With r2SCAN, we obtain for a (010)-oriented triclinic Hf4LiLuO39Zr15 surface in P1 (remark: may be polar) an E_surf of 1.30 J m⁻².
With r2SCAN+rVV10, we obtain for a (103)-oriented tetragonal AlIMgTe2 surface in I-42d an E_surf of 0.46 J m⁻².
With r2SCAN, we obtain for a (120)-oriented monoclinic Mg7O40RhSn15Tl surface in Pm an E_surf of 0.92 J m⁻².
Calculations on the (130) surface of AcGaO3 in Imma with r2SCAN yield an E_surf of 1.37 J m⁻².
Calculations on a (21-30)-oriented hexagonal Al3CZr5 surface in P63/mcm with r2SCAN yield an E_surf of 1.86 J m⁻².
Calculations on a (0001)-oriented trigonal C4O2Ti5 surface in P-3m1 with r2SCAN yield an E_surf of 0.06 J m⁻².
Calculations on a (0001)-oriented hexagonal AlCoH2Th surface in P63/mmc with r2SCAN yield an E_surf of 1.38 J m⁻².
With r2SCAN, we obtain for a (010)-oriented orthorhombic Pt5Ta surface in Cmmm an E_surf of 1.68 J m⁻².
With r2SCAN, we obtain for a (12-32)-oriented rhombohedral N3PrW surface in R3c an E_surf of 1.56 J m⁻².
Calculations on the (110) surface of Li2NiAl in F-43m (no spin) with r2SCAN yield an E_surf of 1.10 J m⁻².
With r2SCAN, we obtain for a (11-20)-oriented trigonal InSbSe surface in P3m1 an E_surf of 0.60 J m⁻².
Calculations on the (101) surface of Mg7MoInSn7Sb16 in P1 with r2SCAN+rVV10 yield an E_surf of 0.55 J m⁻².
With r2SCAN, we obtain for a (310)-oriented orthorhombic SiTi surface in Pnma an E_surf of 1.74 J m⁻².
Calculations on a (10-10)-oriented hexagonal O9Rb2Si3Sn surface in P63/m (another cut) with r2SCAN (remark: may be polar) yield an E_surf of 1.89 J m⁻².
Calculations on the (010) surface of BeGa2SiN4 in Pc with r2SCAN yield an E_surf of 1.61 J m⁻².
Calculations on a (104)-oriented tetragonal Cl2DyLaO2 surface in P4/nmm with r2SCAN+rVV10 yield an E_surf of 0.87 J m⁻².
With r2SCAN+U, we obtain for the (110) surface plane of Ni-diopside (CaNiO6Si2) an E_surf of 1.07 J m⁻².
With r2SCAN+rVV10, we obtain for a (111)-oriented tetragonal BiTbTe surface in P4/nmm an E_surf of 0.64 J m⁻².
With r2SCAN, we obtain for a (11-20)-oriented rhombohedral AsLa3Se3 surface in R3c (remark: may be polar) an E_surf of 0.92 J m⁻².
With r2SCAN, we obtain for a (110)-oriented monoclinic Ba2CeO6Th surface in P21/c an E_surf of 0.84 J m⁻².
With r2SCAN, we obtain for the (110) surface of CdGa15As15Po in Cm an E_surf of 0.52 J m⁻².
Calculations on a (001)-oriented tetragonal C4Cs2N4Pt surface in I4/mcm with r2SCAN yield an E_surf of 0.09 J m⁻².
Calculations on a (201)-oriented orthorhombic Hf2NSc surface in C2221 with r2SCAN yield an E_surf of 1.86 J m⁻².
With r2SCAN+rVV10, we obtain for a (10-12)-oriented hexagonal BaBeSi surface in P63/mmc an E_surf of 0.83 J m⁻².
With r2SCAN, we obtain for a (130)-oriented orthorhombic Cu3Sn surface in Cmcm an E_surf of 1.02 J m⁻².
Calculations on a (110)-oriented tetragonal BeCu2GeSe4 surface in I-42m with r2SCAN yield an E_surf of 0.45 J m⁻².
Calculations on a (110)-oriented monoclinic NbNiO4 surface in C2/m with r2SCAN yield an E_surf of 1.04 J m⁻².
With r2SCAN, we obtain for a (113)-oriented orthorhombic Ga3Si10Th8Zn5 surface in Amm2 an E_surf of 1.12 J m⁻².
With r2SCAN, we obtain for a (10-13)-oriented trigonal Cl3Cu3I3Tm surface in P-31m an E_surf of 0.13 J m⁻².
Calculations on a (110)-oriented orthorhombic BeI4Mg surface in I222 with r2SCAN+rVV10 yield an E_surf of 0.09 J m⁻².
With r2SCAN, we obtain for a (101)-oriented orthorhombic PtSiZr surface in Pnma an E_surf of 2.17 J m⁻².
Calculations on a (100)-oriented cubic FeNbSn surface in F-43m with r2SCAN yield an E_surf of 1.89 J m⁻².